Calculated properties

According to HSE06 + one-dimensional multiphonon theory, C on Si's site next to Sb on Si's site in diamond cubic Si (Fd-3m) (net spin 0 μB at charge +1 and 1 μB at charge 0) (remark: the pair isn't bound at some charges; from an extrapolated curve; near or past the s-wave limit, so it only shows fast capture; such values missed their lab check badly, and real capture can be far faster) has a direct multiphonon-emission cross section for conduction-band electron capture at 300 K, q = +1 of 4.4e-13 cm², a direct multiphonon-emission cross section for conduction-band electron capture at 150 K, q = +1 of 8.1e-13 cm², a direct multiphonon-emission cross section for conduction-band electron capture at 450 K, q = +1 of 3e-13 cm², a nonradiative electron capture coefficient at 300 K, direct multiphonon emission, for a center initially in charge state +1 of 9.2e-06 cm³/s and an apparent activation energy for thermally activated electron capture, from σ<sub>n</sub>(T) near 300 K, capture at charge +1 of -0.02 eV. According to r2SCAN, an Y–C defect pair (Y<sub>Hf</sub>–C<sub>O</sub>) in monoclinic HfO<sub>2</sub> (charge +2, at a 3-fold site of O, C1 symmetry, atom: the defect's C, with 2 O, 2 Hf and 1 Y as neighbours) has an on-site force constant along the stiffest axis (all other atoms fixed) of 34.3 eV/Å², a middle eigenvalue of the on-site force-constant matrix with all other atoms held fixed of 25.0 eV/Å² and a self-force constant along the softest principal axis with the rest of the lattice frozen of 9.69 eV/Å². According to r2SCAN, a-SiO<sub>2</sub> with one OH per six Si and one extra Ga atom (charge state q = +3, electron chemical potential at midgap, average over the cells' most stable sites) (remark: not checked against measurements; the glass is a bond-switching model) has a heat of solution relative to bulk Ga of 5.79 eV and an incorporation energy relative to an isolated Ga atom of 2.95 eV. At the HSE06 on r2SCAN+rVV10 geometries level, polar o-phase (Pca21) Hf<sub>0.75</sub>Zr<sub>0.25</sub>O<sub>2</sub> containing uncompensated O vacancies at a site concentration of 6.25% (zero stress, single Hf<sub>24</sub>Zr<sub>8</sub>O<sub>60</sub> SQS, lowest-energy unconstrained switching path found, 32 f.u. reversed) (remark: not checked against measurements; the saddle is unconfirmed; a path that begins at a vacancy wasn't tried) shows a polarisation switching barrier of 70.3 meV per formula unit. At the PBEsol level, a Sb interstitial defect in θ-Al<sub>2</sub>O<sub>3</sub> (at the global minimum of its migration energy profile) (remark: not checked against measurements) shows a minimum eigenvalue of the elastic dipole tensor P(q = -1), electron chemical potential at the VBM (positive for a defect that expands the host) of 19.1 eV, a P<sub>2</sub> (principal elastic dipole components ordered P<sub>1</sub> ≤ P<sub>2</sub> ≤ P<sub>3</sub>, positive = expansive), q = -1, E<sub>F</sub> = E<sub>VBM</sub> of 29.6 eV and a P<sub>1</sub> in the -1 charge state for E<sub>F</sub> = E<sub>v</sub> (elastic dipole principal values ordered P<sub>1</sub> ≥ P<sub>2</sub> ≥ P<sub>3</sub>, positive for dilatation of the crystal) of 61.0 eV. According to LAK on r2SCAN geometries, an O atom (bonded to 2 Ga and 1 Zn; 2.92 Å from the defect) at interstitial H (charge -1; as H on metal; nearest metals Ga at 1.6 Å, Zn at 2.1 Å, Ga at 2.9 Å, Zn at 3.0 Å and Zn at 3.3 Å) in amorphous Ga-Zn oxide (Ga:Zn = 1:1) (remark: such values missed their lab check; a learned potential made the glass; usually not the lowest form at this charge; the sign means little, as η is near 1) has a ¹⁷O quadrupole coupling C_Q (eQV_zz/h) of -4.67 MHz. According to r2SCAN, an O atom (bonded to 3 In; 3.04 Å from the defect) at an O vacancy holding one H (charge -1; as H on metal; the missing O was bonded to 1 In and 2 Ga; nearest metals In at 1.5 Å, Ga at 2.1 Å, Ga at 2.1 Å, In at 3.2 Å and Ga at 3.4 Å) in amorphous oxide of In and Ga in the atomic ratio 2:1 (remark: not checked against measurements; a learned potential made the glass; the structure isn't a minimum in HSE06; it may ionize in a larger cell; metals trap two of the electrons, and in HSE06 such forms are almost never as stable as charge +1; without the cell's charged background, about 0.2 eV higher per unit of positive charge; with the core hole its sign may differ) has an initial-state O 1s core-level binding energy shift relative to the O average in the defect-free film of -0.14 eV and a defect-induced initial-state shift in the O 1s binding energy of the same atom of 0.10 eV. At the r2SCAN ΔSCF on r2SCAN+rVV10 geometries level, a Ru atom (in HORu; bonded to O, and to 2 O of the surface) of the adsorbed product of the step O-Ru(EtCp)* + H2O + H2O → O-Ru(OH)* + EtCpH + H2O (earlier: Ru(EtCp)(dmpd) binds at O-H and loses dmpd as Hdmpd; dmpd = 2,4-dimethylpentadienyl) on (101) face of alpha-cristobalite SiO<sub>2</sub> carrying 4.9 hydroxyls per square nanometre as single silanols (surface concentration Γ = 0.61 nm⁻²) (remark: its lab check passed, but had no case like this; its calibration, in a metal, may not carry over; the product may have lower forms; less sure, as electrons probably drifted into a level that the hole pulls down; about the mean of a spin-split line; functionals disagree widely; less sure for a transition metal in a compound) shows a binding energy E<sub>b</sub> of the ruthenium 3d5/2 level with respect to the vacuum level of the surface without adsorbates (calibrated to one measured line) of 288.98 eV. At the PBEsol + Landauer transport level, B at the Σ5 (310)[001] symmetric tilt grain boundary in bcc W (interstitial, 6.3 solute atoms per nm²) (remark: the same calculation in r2SCAN missed its lab check on pure metals' clean boundaries; the solute changed the boundary's structure; may not be converged) shows a segregation-induced change in GB specific resistance of 1.02 fΩ m², a Sharvin-corrected specific resistance of 2.04 fΩ m², a mean reflection coefficient for electrons of 66.0 % and a Landauer conductance per unit area of 0.3231 ×10¹⁵ S/m². According to LAK with a full core hole on r2SCAN geometries, an O atom (neighbours Zn at 1.89 Å (which has 4 O), Zn at 1.90 Å (4 O), Zn at 1.99 Å (4 O), Zn at 2.10 Å (5 O)) in a-InGaZnO<sub>4</sub> obtained at a quenching rate of 270 K ps⁻¹ (defect-free, melt-quenched sample 6, broadened by 1 eV, energy scale aligned to the experimental peak of ZnO) (remark: such values missed their lab check; a learned potential made the glass) has an O K-edge onset energy (σ = 0.25 Mb) of 531.84 eV, a centre of gravity of the oxygen K-edge X-ray absorption spectrum over 528–548 eV of 538.82 eV, an O K-edge XAS peak position (1st of 3 peaks) of 534.0 eV, a hν at the 2nd of 3 O K-edge absorption maxima of 536.0 eV and a position of the 3rd of 3 oxygen K-edge X-ray absorption peaks of 543.4 eV. According to rev-vdW-DF2, the reaction Rh(C2H4)2(Cp)* → Rh(C2H4)(Cp)* + C2H4* on Rh(211) precovered with 1.7 (Cp) per nm² (1.78 nm² cell) (remark: this method missed its lab check on clean surfaces' barriers; the layer rearranges into a higher form than its reference, and a lower one may exist; an adsorbate's ring lies on the surface, and has nearly left its metal; an adsorbed state may be short-lived; the search may have missed a lower arrangement of the layer) has an energy barrier for the surface reaction from the adsorbed initial state of 0.01 eV. At the RPBE//rev-vdW-DF2 level, Co(CO)<sub>4</sub>* → Co(CO)<sub>3</sub>* + CO* on N(CH<sub>3</sub>)<sub>2</sub>-precovered (2.6 nm⁻²) Co/Si-terminated CoSi(100) (surface cell area 1.17 nm²) (remark: the barrier may be too high, as the path starts above the reactants' lowest state; the saddle is mainly another motion than the bond's breaking; the clean surface's value is doubtful) shows a ΔΔE_TS (covered − clean, each vs. gas phase) of 1.15 eV.